Compound, Space group, Case, Functional, Remark, Result
hafnium palladium silicide Hf2PdSi2, Immm, "(100) surface plane, 3.8 Å film", DFT-PBEsol, -, electronic density of states near the Fermi level (within about 0.2 eV) 0.972 states/eV per atom
Al3PAs2, P6_3mc, -, DFT-PBEsol, -, "speed of sound (shear waves, polycrystal) 3.482 km/s; Debye temperature derived from elastic moduli 411.5 K"
Mg2Zn3SSe4 (010) surface, Cm, 6.0 Å film, hybrid DFT (HSE06), -, valence band maximum below the vacuum level 6.49 eV
Ba2BiTaO6, R-3, "neutral Bi-on-Ta antisite, 40-atom cell, from the pure elements", DFT (r2SCAN), -, formation enthalpy 7.69 eV
Sc3RuCoGa4, P3, "Al substituting for Ga (4-fold site), 1 in 12", r²SCAN+rVV10, -, electronic density of states near the Fermi level (within about 0.4 eV) 0.513 states/eV per atom
FeSi-type RuSi, P2_13, "Cl(Si) center, 1 in 16", LAK, doubtful: it includes the strain energy of another functional's geometry, substitution energy 4.18 eV
Cs2PbCl2At2, I4/mmm, "(100) surface, 8.5 Å film", DFT-PBEsol, -, surface energy σ 0.15 J/m^2
RbTaSBr4, C2, "Br(S)^0 center, 28-atom cell", DFT (r2SCAN), -, net magnetic moment of the simulation cell (spin only) 1 Bohr magnetons; largest local magnetic moment (spin contribution) 0.447 Bohr magnetons
Cu2SiSSe2, Cmc2_1, -, MACE-MPA-0 (machine-learned potential), -, average volume per atom 20.1 A^3/atom
lanthanum bismuth antimonide LaBi2Sb2, Cmcm, -, DFT-PBEsol, -, average volume per atom 29.1 A^3/atom
lead tin sulfide Pb5SnS6, C2/m, "(010) surface plane, 18.7 Å film", DFT (r2SCAN), -, surface energy σ 0.40 J/m^2
LaCuS2, P3m1, "(11-20) surface, 6.1 Å film", HSE12, -, computed electronic band gap 2.62 eV